Computed values

Crystal; Space group; Case; Functional; Remark; Result
2H delafossite AlCuO2; -; +1% biaxial strain in the (11-20) plane; DD-RSH-CAM; -; calculated band gap 4.1 eV
InAlCr4B4; No. 12; -; HSE06; -; heat of formation 0.1 eV atom⁻¹
Te2Se; No. 160; -2.4% biaxial strain in the (0001) plane; rev-vdW-DF2; without LO-TO splitting; highest-frequency Γ mode without LO–TO splitting 204 cm^-1
InZnZrHf; No. 139; -; OFR2; -; heat of formation -0.3 eV atom⁻¹
AcCsO2; No. 194; -; PBEsol; -; "Hill-averaged shear modulus G_H 25.95 GPa; Hill Young's modulus E_H 68.51 GPa; second-order elastic constant C11 136.5 GPa; second-order elastic constant C12 54.69 GPa; second-order elastic constant C13 30.21 GPa"
In3BP3Sb; No. 38; -; PET-OMat-S (machine-learned potential); -; lowest Γ-point phonon frequency excluding acoustic modes (imaginary reported as negative) 51.76 cm^-1
MgTiNiCu; F-43m; -; r2SCAN; -; intrinsic resistivity at 300 K 27 micro-ohm cm
Sc6InBi2S3; C2/m; on the lattice of Sc6InGa2S3; PBEsol; without LO-TO splitting; highest-frequency Γ mode without LO–TO splitting 405 cm^-1
Ba6SSe3Te2; No. 12; -; vdW-DF-C09; doubtful; CBM effective mass 0.36 m0
GaAg3; No. 221; -0.8% biaxial strain in the (111) plane; LDA; -; calculated band gap 0.0 eV
TaHfB4; No. 71; -; optB86b-vdW; -; heat of formation -0.9 eV atom⁻¹
Mg4Ca2SSe5; No. 2; -; HLE17; doubtful; CBM effective mass 0.23 m0
Ba2CaWO6; C2/m; +2% uniaxial strain along [001]; r2SCAN; -; ε(0) 26
AgCu; No. 164; -; PBEsol; -; "average DOS within approximately ±0.2 eV of the Fermi level 0.301 states/eV per atom; Hill-averaged shear modulus G_H 40.49 GPa; Hill Young's modulus E_H 110.4 GPa; second-order elastic constant C11 196.9 GPa; second-order elastic constant C12 120.5 GPa; second-order elastic constant C13 90.15 GPa"
Cs2KMoBr4F2; I4/mmm; -; PBEsol; doubtful: two programs disagree under PBEsol; maximum spin magnetic moment on a single atom 1.761 μ_B
CdMgTe2; No. 115; +2.4% biaxial strain in the (001) plane, other dimensions held; evGW0@r2SCAN; -; calculated minimum direct band gap 2.562 eV